Q: What does r²SCAN+rVV10 give for an Al atom (in AlCl; bonded to Cl, and to 2 O of the surface) of the adsorbed product of the step O-H* + O-AlCl2* → (O)2AlCl* + HCl (earlier: AlCl3 monomer binds at O-H and loses Cl as HCl) on Si(100)-(2×1), with one OH and one H on each dimer, and every OH on the same side of the row (coverage 0.85 per nm²) (remark: the product may have lower forms)?
A: The d(Al–Cl) is 2.07 angstrom, the shortest Al–O bond length to the surface is 1.69 angstrom, the max. Al-O bond length (adsorbate-substrate) is 1.70 angstrom and the perpendicular height above the outermost heavy atom of the adsorbate-free substrate is 0.7 angstrom.

Task: estimate the r²SCAN+rVV10 result for an Al atom (bonded to Cl, and to 3 Cu of the surface) of intact adsorbed AlCl on clean (111) surface of copper (coverage 1.14 per nm²).
Answer: d(Al–Cl) 2.08 angstrom, shortest Al–Cu bond length to the surface 2.39 angstrom, max. Al-Cu bond length (adsorbate-substrate) 2.40 angstrom and perpendicular height above the outermost heavy atom of the adsorbate-free substrate 1.9 angstrom